optB88-vdW predicts that Nb5Te2 in I4/mmm, tetragonal has a computed band gap of 0.00 eV.
N12 gives WMnFeGa in P4222 a computed band gap of 0.00 eV.
HSE06 predicts that BeCd3Te4 in R3m, rhombohedral has a computed band gap of 1.84 eV.
PBEsol gives TaZrAl2N4 in P2/m, monoclinic a computed band gap of 0.00 eV.
PBEsol+D3(BJ) gives GaAlS2Se in Cmc21, orthorhombic (-1.6% biaxial strain in the (010) plane) a computed band gap of 2.32 eV.
DD-PBE0 gives indium sesquioxide (In2O3) in Cmc21, orthorhombic a computed band gap of 3.78 eV. In experiments on In2O3 (bixbyite), the optical gap is 3.7 eV (onset of strong direct absorption, not the fundamental gap, optical absorption).
PBEsol gives InIrS4 in P2/m, monoclinic (on the lattice of IrAuS4) (remark: doubtful: the gap is so narrow that the bands may be crossed or inverted) a computed band gap of 0.02 eV.
HSE06 predicts that IrRu3Zr2Si2Ge in Amm2, orthorhombic has a computed band gap of 0.00 eV.
PBE0@PBE predicts that kyanite (Al2SiO5) in P-1 (-2.4% uniaxial strain along [100]) has a computed band gap of 8.62 eV. When unstrained Al2SiO5 (kyanite, P-1) is measured, the band gap is 9.4 eV (300 K, normal-incidence specular reflectance).
MN15-L gives AuNiCr2 in P4/mmm, tetragonal a computed band gap of 0.00 eV.
r2SCAN+rVV10 predicts that Ta3WS8 in P-6m2, hexagonal (on the lattice of WTa3Se8) has a computed band gap of 0.00 eV.
HSE06 predicts that Ga2TlAg3Te6 in I-4, tetragonal has a computed band gap of 0.71 eV.